Calculated properties

Calculations on Sc5Co4Ag (P4/mmm, no. 123) with r2SCAN+rVV10 yield a shear modulus G of 58 GPa and a Young's modulus E of 146 GPa.
With r2SCAN+rVV10, we obtain for Cu2CdSiSe2S2 (C2, no. 5) an electron density-of-states effective mass of 0.17 m_0, a hole density-of-states effective mass of 1.58 m_0, a minimum energy separation to the next conduction band for states near the CBM of 0.83 eV, a m*_e along the lightest axis of 0.17 m_0, an electron effective mass in the heaviest direction of 0.19 m_0 and an absolute CBM offset between spin channels of 0.00 eV.
Calculations on monoclinic PbSeO4 with derived from HSE06, and from the study of self-trapping (r2SCAN+rVV10, with the carrier's self-interaction removed), with any spin-orbit correction yield a calculated energy gap, corrected for any spin-orbit coupling, minus the depth of the self-trapped hole (STH) state measured from the VBM of 3.26 eV.
Calculations on Mn3Ir(10-10) (P63/mmc, no. 194) with r2SCAN yield a workfunction of 4.35 eV.
Calculations on LaLu3S6 (P21/m, no. 11) with HSE06 yield a net magnetic moment μ of 0.00 μB/atom.
With r2SCAN+rVV10, we obtain for Y5Bi3 (P63/mcm) a ρ_calc of 7.73 g/cm³, a decomposition energy (negative if stable) of -11 meV atom⁻¹, a cohesive energy per atom of 4.56 eV atom⁻¹ and a total DOS at the Fermi energy of 0.61 per eV per atom.
Calculations on Zr2Ir6B(111) (Fm-3m, no. 225) with the study of adsorption in the RPA (on RPBE's orbitals and structures) yield a RPA energy of atop CO relative to its most stable non-atop site of -0.19 eV.
Calculations on the (010) surface of Nb2VC2 (C2/m) with PBEsol yield a workfunction of 4.19 eV.
With the study of a defect in HSE06 (with r2SCAN's lattice and size correction), we obtain for an indium substitutional on strontium in BaSr3Ti4O12 (I4mm, no. 107) an E_C − E_D (HSE06) of 0.87 eV, a defect acceptor ionization energy E_A − E_V calculated with HSE06 of 2.75 eV and a distance of the deepest charge transition level from the closer band edge, calculated with HSE06 of 0.87 eV.
With r2SCAN, we obtain for ordered Ga0.125Al0.875N (Cm, no. 8) a bulk modulus K of 209 GPa.
With RPBE, we obtain for Mg2Ir5B2As(110) (P4/mbm, no. 127) a RPBE E_ad(CO) of -1.12 eV.
Calculations on tetragonal Sr2MgWO6 with r2SCAN+rVV10 yield a ΔH_f of -3.08 eV atom⁻¹.
Calculations on pyrite-type RuS2 with HSE06 yield a p-type Fermi surface complexity factor calculated with the HSE06 hybrid functional of 7.8, a smallest principal hole effective mass (HSE06) of 2.34 m_0, a largest eigenvalue of the HSE06 hole effective mass tensor of 2.34 m_0, a minimum vertical separation between the two highest valence bands near the VBM (HSE06) of 0.00 eV, an assured valence-band Fermi surface complexity factor N_v*K* from HSE06 of 4.6 and an assured m*_DOS,h (HSE06) of 6.38 m_0.
Calculations on La2GeSe (P4/mmm) with r2SCAN+rVV10 yield a ρ_calc of 6.09 g/cm³, a decomposition energy (negative if stable) of -4 meV atom⁻¹, a cohesive energy per atom of 5.50 eV atom⁻¹ and a total DOS at the Fermi energy of 0.23 per eV per atom.
Calculations on BaPt2Al (P63/mmc, no. 194) with r2SCAN yield a shear modulus G of 27 GPa and a Young's modulus E of 72 GPa.
Calculations on a neutral Te vacancy in Cu2PdTe6 (P21/c) with r2SCAN+rVV10 yield a ΔM_tot per vacancy of 0.00 Bohr magnetons.